Crystal	Symmetry	Case	Functional	Remark	Result
gas-phase reaction Zr(MeCp)(OiPr)3 → Zr(MeCp)H(OiPr)2 + Me2CO	-	-	ωB97M(2)//PBE0-D3(BJ)	not checked against measurements	ΔH_rxn at 298 K 207.0 kJ/mol
underdense amorphous InGaZnO4 of density 5.53 g/cm³	-	In atom (bonded to 5 O; 3.76 Å from the defect) at an O vacancy holding one H (charge -1; as H on metal; the missing O was bonded to 2 In and 1 Ga; nearest metals In at 1.4 Å, In at 2.1 Å, Ga at 2.7 Å, Ga at 3.2 Å and Zn at 3.2 Å)	r²SCAN	such values missed their lab check, which had only other elements; a learned potential made the glass; it may ionize in a larger cell; metals trap two of the electrons, and in HSE06 such forms are almost never as stable as charge +1	quadrupole coupling constant C_Q of ¹¹⁵In -232 MHz; quadrupole asymmetry parameter η 0.65
clean molybdenum (110) versus OH-terminated amorphous SiO2 (4.1 OH/nm²)	-	initial uptake of bis(tert-butylimido)bis(dimethylamido)molybdenum after the inhibitor acetic acid (100 Pa; a layer with a one-molecule gap in each cell wherever it stays), precursor pressure of 10 Pa	transition-state theory on optB88-vdW//r2SCAN+rVV10 (no better than guessing on published processes)	r2SCAN+rVV10 missed its lab check on sticking probabilities; first steps on ideal surfaces, not a film's selectivity; one patch of a glass that a learned potential made; the limits are for a further step that takes 1 s or no time; the slab has a lower form; this approach missed its lab check on selectivity; uptake on SiO2 is rough	lower limit of the common logarithm of the Mo(110)-to-SiO2 uptake-rate ratio at 150 °C -15.3; upper limit of the common logarithm of the uptake rate on Mo(110) divided by that on SiO2, 150 °C 0.0
the reaction CCHCHCCHCHCH2CO* → CCHCHCCHCHCHCO* + H* on Rh(211)	-	-	rev-vdW-DF2	-	d_TS(C-H), breaking bond 1.49 Å; magnitude of the TS imaginary frequency with the slab atoms held fixed 845 cm-1; transition-state net Bader charge of the adsorbate -0.90 e; ZPE difference between transition state and initial state -0.12 eV
gaseous CF3OCF=CF2⁻	-	doublet, anion of: perfluoro(methyl vinyl ether)	ωB97X-D3(BJ)	-	lowest Hirshfeld (stockholder) charge at any one fluorine centre -0.17 e; maximum Hirshfeld partial charge among the F atoms -0.12 e; lowest Hirshfeld (stockholder) charge at any one carbon centre -0.15 e; maximum Hirshfeld partial charge among the C atoms 0.25 e; q_Hirshfeld(O) -0.20 e; lowest Hirshfeld spin population among the fluorine atoms 0.00
Al_Mo in Mo(110) (site depth 4.4 Å)	-	-	RPBE on rescaled rev-vdW-DF2 geometries	the same calculation in rev-vdW-DF2 missed its lab check on pure metals	substitution energy of Al for Mo relative to bulk Al and bulk Mo -0.57 eV
gas-phase dissociative ionization e⁻ + Ga(MeCp)Me2 → Ga(MeCp)Me + CH3⁺ + 2 e⁻	-	-	r2SCAN-D4//ωB97X-D3(BJ)	not checked against measurements	thermochemical threshold E_th(0 K) 13.06 eV
amorphous Al2O3 with 7.2 OH/nm²	-	trimethylaluminium adsorbed on a full inhibitor layer of aniline (bound by aniline + OH* → C6H6N* + H2O; 4.5 per nm²), cell footprint 1.11 nm²	optB88-vdW//r2SCAN+rVV10	not checked against measurements; one patch of a glass that a learned potential made; the slab has a lower form	adsorption energy for molecular (undissociated) adsorption, negative if favourable -0.53 eV
hcp Cd	-	relaxed using the r2SCAN functional	PBEsol	-	ρ₀λ product along a (constant mean free path approximation) 12.0 ×10⁻¹⁶ Ω m²; product of bulk resistivity and electron mean free path for current along c, with constant mean free path 12.0 ×10⁻¹⁶ Ω m²; resistivity-mean free path product ρλ in the constant-λ approximation (from the orientationally averaged conductivity) 12.0 ×10⁻¹⁶ Ω m²
monoclinic Ga2O3	-	point defect H_i, lowest-energy structure taken separately for each charge	HSE06	not checked against measurements	relaxation volume for q = +1, E_F at the VBM 2.9 Å³; relaxation volume at charge +1, Fermi level at the bottom of the conduction band 10.3 Å³; dE_f/dε_∥ ((001) biaxial strain, tension positive, charge state +1, E_F = E_VBM) -39 meV/%; dE_f/dε (uniaxial stress ∥ [100], tensile ε > 0, q = +1, E_F = E_VBM) -18 meV/%
monoclinic β-Ga2O3 (C2/m) with 2.5% of the Ga atoms replaced by Zr (9.5×10²⁰ cm⁻³)	-	charge-neutral periodic doping, site bonded to 6 oxygen atoms, cell fixed to the undoped r2SCAN lattice, no spin-orbit interaction	LAK on r2SCAN geometries	not checked against measurements	folding-corrected band slope dE/dk at the Fermi surface relative to the undoped band's 0.97; spectral weight of the unfolded band at the Fermi surface 96 %; proportion of the band's wavefunction weight on Zr sites at E = E_F 1.8 %; replaced-atom character of the undoped band at the Fermi surface 1.3 %
hydroxyl-bearing (111) face of In2O3 (bixbyite structure) with 3.4 OH per nm² in bridging sites	-	band of the skeletal bend at Mo bonded to Cl and three O (mixed with the skeletal bend at In bonded to six O; 3 modes per cell) at the reacting site after the step O-H* + MoO2Cl2 → O-MoO2Cl* + HCl, cell covering 1.8 square nanometres	rev-vdW-DF2	not checked against measurements; the product may have lower forms	IR band intensity per simulation cell (electric field along the surface normal) 6.2 km/mol
the gas-phase dissociation CF3COOH⁺ → CF3 + HOCO⁺	-	parent molecule: trifluoroacetic acid	ωB97M-V//ωB97X-D3(BJ)	not checked against measurements	E_diss at 0 K 0.49 eV
Si–C bond hydrolysis of the low-k SiCOH model cluster Si(OSiH3)3-CH3 in liquid water	-	associative reaction in pure water with 3 more waters included explicitly	ωB97M-V/C-PCM//B3LYP-D4	this method missed its lab check; the change with temperature is unreliable	log10 of the per-bond transition state theory rate in s⁻¹ at 80 °C in pure H2O -20.3; log10 of the per-bond transition state theory rate in s⁻¹ at 160 °C in pure H2O -16.1
cubic InSb	F-43m	Zn on In's site at the intrinsic stacking fault on (111), net charge -1, measured from its energy in the bulk on whichever side of the polar fault is lower in energy	HSE06 on r2SCAN geometries (VASP)	not checked against measurements; uncertain by about 0.005 eV from the potential step across the fault	relative energy of the site with local hexagonal stacking 0.5 Å from the fault midplane on the cation-face side 0.031 eV; E_site (hexagonal stacking, 3.3 Å from the fault midplane toward the anion face) 0.013 eV; E_seg (cubic stacking, 4.3 Å from the fault midplane toward the cation face) 0.014 eV
(31-43) twin boundary of hexagonal close-packed Os	-	-	PBEsol	the same calculation in r2SCAN missed its lab check	specific grain boundary energy 2.755 J m⁻²
zinc-blende GaP	-	point defect Ga_i, lowest-energy structure taken separately for each charge	r²SCAN	not checked against measurements	isotropic elastic dipole in charge state +3 with the Fermi level at the VBM (positive for lattice expansion) 13.5 eV
aqueous cleavage of the Ga-O bond of Ga(OH)2(H2O)-OSn(OH)3 (a cluster model of an oxide of In, Ga, Zn or Sn, such as IGZO or ITO) by HF with H3O⁺	-	microsolvated by 3 additional H2O, c(preassociated etchant) = 1 mol/L, entering ligand first adds to the metal center	ωB97M-V/SMD//B3LYP-D4	this method missed its lab check; includes the metal's uptake of water; the metal may hold too few waters; forms with a further bridge, which can be much lower, were left out	Gibbs energy change ΔG for forming the prereaction complex from the separated reactants at 25 °C -51.4 kJ/mol; G_rel of the Ga–F bond-forming, H-transfer transition state TS1 (25 °C, zero at separated reactants) -37.0 kJ/mol; Gibbs free energy of the intermediate (bond intact, new non-water ligand on the metal) relative to the separated reactants at 25 °C -88.0 kJ/mol; Gibbs energy at 25 °C of the second transition state, where the gallium–oxygen bond breaks, referenced to infinitely separated reactants -60.9 kJ/mol; Gibbs free energy of the product complex relative to the separated reactants at 25 °C -71.8 kJ/mol
tetragonal HfO4Si	I41/amd	point defect V_O, charge -1, spin 1/2, about Cs symmetry, nucleus: Hf with 7 O at 2.14 to 2.76 Å, with the most spin	PBEsol on HSE06 geometries	hardly checked against measurements for such a metal; this charge is never the stable one; the orbital term is left out, and may be large; the isotropic part lacks core polarization	Hf-177 isotropic HFCC -28.6 MHz; ¹⁷⁷Hf anisotropic hyperfine parameter b (A∥ = a + 2b) -9.07 MHz
amorphous Ta2O5 with 4.7 OH per nm²	-	reaction O-[C3H9Si]* + Ru(EtCp)2 → O-Ru(EtCp)* + [C3H9Si]EtCp (Ru(EtCp)2 = bis(ethylcyclopentadienyl)ruthenium) at a full inhibitor layer of (dimethylamino)trimethylsilane (bound by SiMe3(NMe2) + H* → SiC3H9* + C2H7N; 3.9 per nm²), less one molecule per cell,, 1.27 nm² cell	HSE06-D3(BJ)//r2SCAN+rVV10	not checked against measurements; a higher saddle may lie on the way; from a constrained structure, not a true saddle; one patch of a glass that a learned potential made; the slab has a lower form	E_TS − E(separated reactants) 2.41 eV
O in place of one Si atom 4.4 Å below the Co/Si-terminated CoSi(100) surface	-	O relaxes off the site	rev-vdW-DF2	this method missed its lab check on pure metals; the clean slab may be magnetic	reaction energy for substituting O for Si, consuming H2O(g) and releasing H2(g) and Si(s) 3.86 eV
the reaction CHNH2* → NH2* + CH* on Si-terminated HfSi(210) (axes b < c < a)	-	-	optB88-vdW//rev-vdW-DF2	the same calculation in rev-vdW-DF2 missed its lab check	forward barrier E_a,fwd, referenced to the adsorbed reactant 0.83 eV
one Al atom on freestanding graphene with a single C vacancy surrounded by 3 substitutional N atoms in place of its rim atoms	-	-	r2SCAN+rVV10	not checked against measurements; leaving the opening costs more	penetration barrier through the sheet from the landing site 1.87 eV
an O vacancy with added S near the interface of amorphous SiO2 on amorphous InGaZnO4 (model 2)	-	1.3 Å into the amorphous InGaZnO4 from interface 2	r²SCAN	one site in one model; a metastable level in HSE06; the glass itself may hold the carrier; includes a wider rearrangement of the stack; its depth differs with its charge; the same calculation in HSE06 missed its lab check	ε(+3/+2) − E_VBM, a-InGaZnO4 0.34 eV